DFT results

With rev-vdW-DF2, we obtain for Ti in place of one Co atom in the top plane of the Co/Si-terminated CoSi2(110) surface a height of the titanium atom over the uppermost atoms of the pristine surface of 0.70 angstrom, a Ti displacement from the ideal lattice site of 0.70 angstrom, a distance between Ti and the closest Si atom of 2.56 angstrom, an AIM atomic charge q_Ti of 1.06 e and a largest host-lattice atomic displacement u_max of 0.22 angstrom.